Calculated properties

When GeLa₂O₇Ti (Cmc2₁) is calculated with r2SCAN (remark: doubtful), the hole effective mass (harmonic mean over directions) is 4.491 m₀.

When C₁₀H₅ClO₃ (P1̄) (under 2 GPa pressure) is calculated with r²SCAN+D3(BJ)-ATM (remark: doubtful), the hole effective mass (harmonic mean over directions) is 7.439 m₀.

We ran TASK on gallium(II) sulfide (GaS) (R3̄m) (-1.2% [112̄0] uniaxial strain) and found that its hole effective mass (harmonic mean over directions) is 0.608 m₀.

We ran r2SCAN on CdHgS₈Si₂Tl₄ (P4̄2m) and found that its hole effective mass (harmonic mean over directions) is 0.865 m₀ and its median energy of optical transitions is 5.302 eV.

We ran PBEsol on magnesium metagermanate (MgGeO₃) (R3) (remark: doubtful) and found that its hole effective mass (harmonic mean over directions) is 2.333 m₀.

We ran r2SCAN on HgMg₄S₂Te₃ (R3m) and found that its hole effective mass (harmonic mean over directions) is 0.282 m₀.

When H6FeO3F3 (R3m) is calculated with PBEsol (remark: not the ground state), the hole effective mass (harmonic mean over directions) is 3.374 m₀, the maximum spin magnetic moment on a single atom is 4.138 μ_B and the median energy of optical transitions is 9.018 eV.

When C4HN5 (P21/c) (+1.6% biaxial strain in the (010) plane) is calculated with r²SCAN+rVV10, the hole effective mass (harmonic mean over directions) is 5.874 m₀.

We ran MVS on GeIn₂O₆Zn (R3) and found that its hole effective mass (harmonic mean over directions) is 2.081 m₀.

We ran vdW-DF3-opt2 on AuF₆I (Fm3̄m) and found that its hole effective mass (harmonic mean over directions) is 0.513 m₀ and its E − E(Immm) is 0.00 meV atom⁻¹.

We ran BEEF-vdW on MgPbS₃Sn (P3m1) and found that its hole effective mass (harmonic mean over directions) is 0.250 m₀, its Voigt–Reuss–Hill shear modulus is 29.64 GPa, its E_Hill is 75.74 GPa, its C11 is 88.49 GPa and its C12 is 38.51 GPa.

We ran EV93 on CaGe₂MgP₄ (I4̄) (lattice parameters set to CaMgSi₂P₄ values) and found that its hole effective mass (harmonic mean over directions) is 0.515 m₀.

We ran HISS on C₁₀H₁₀Br₄N₂Pt (C2/m) (remark: doubtful) and found that its hole effective mass (harmonic mean over directions) is 2.643 m₀.

We ran HSE06 on Au₂GeS₄Zn (Pmn2₁) (remark: doubtful) and found that its hole effective mass (harmonic mean over directions) is 0.942 m₀.

We ran SOGGA on I₄O₁₂RbSc (C2) and found that its hole effective mass (harmonic mean over directions) is 3.414 m₀.

We ran rVV10 on C₃H₃BrN₂S₃ (P2₁/m) ((001) biaxial strain, ε = -0.5%) and found that its hole effective mass (harmonic mean over directions) is 2.379 m₀, its strain energy Es is 0.100 meV atom⁻¹ and its ⟨σ∥⟩ (tension positive) is -0.160 GPa.

We ran r²SCAN+rVV10 on AsGa₃S₂Se (Cm) and found that its hole effective mass (harmonic mean over directions) is 0.409 m₀.

We ran r²SCAN+rVV10 on PtS₈Sn₂Zr (P3m1) and found that its hole effective mass (harmonic mean over directions) is 2.226 m₀.

We ran r2SCAN on Zn4HgS2Te3 (Cm) and found that its hole effective mass (harmonic mean over directions) is 0.415 m₀.

When Sb2S3 (R-3c) (at 1 GPa) is calculated with PBEsol (remark: doubtful: it relaxed to a cell whose proportions differ from the given one's by over 8%), the hole effective mass (harmonic mean over directions) is 0.230 m₀ and the median energy of optical transitions is 2.646 eV.

When C6H6B2F2O4 (P-1) is calculated with r²SCAN+D3(BJ) (remark: doubtful), the hole effective mass (harmonic mean over directions) is 3.471 m₀.

We ran rVV10 on C₆H₆F₈O₆ (C2/c) (under 1 GPa pressure) (remark: doubtful) and found that its hole effective mass (harmonic mean over directions) is 2.334 m₀.

We ran PBEsol on Cu₂NaSe₄V (P4̄2m) (remark: doubtful) and found that its hole effective mass (harmonic mean over directions) is 0.650 m₀.

When InPF6 (R-3) is calculated with r2SCAN, the hole effective mass (harmonic mean over directions) is 4.002 m₀.

When tarbuttite (HO₅PZn₂) is calculated with mBJ (remark: doubtful), the hole effective mass (harmonic mean over directions) is 4.187 m₀.

We ran LDA on Li₇NbO₆ (R3) ((112̄0) biaxial strain, ε = +2%) and found that its hole effective mass (harmonic mean over directions) is 1.213 m₀, its strain energy Es is 4.318 meV atom⁻¹ and its ⟨σ∥⟩ (tension positive) is 3.730 GPa.

When MgPb₂Sn₂Te₅ (R3̄m) is calculated with r2SCAN, the hole effective mass (harmonic mean over directions) is 0.118 m₀.

When C₈H₁₂N₄ (P1̄) (+1.2% [001] uniaxial strain) is calculated with HSE06+D3 (remark: doubtful), the hole effective mass (harmonic mean over directions) is 8.378 m₀.

We ran SCAN+rVV10 on C₉SeSr₉Te₂ (P6̄2m) and found that its hole effective mass (harmonic mean over directions) is 0.658 m₀.

We ran r2SCAN on CaIO₆Tl (P312) (remark: doubtful) and found that its hole effective mass (harmonic mean over directions) is 4.609 m₀.

When beta-lithium nitride (shear strain of +3% between the [112̄0] and [11̄00] directions) is calculated with LDA, the hole effective mass (harmonic mean over directions) is 1.119 m₀, the strain energy Es is 1.082 meV atom⁻¹ and the shear stress is 1.396 GPa.

We ran r2SCAN on ClCsGeO₆ (P312) (+0.8% [112̄0] uniaxial strain) (remark: doubtful) and found that its hole effective mass (harmonic mean over directions) is 5.613 m₀.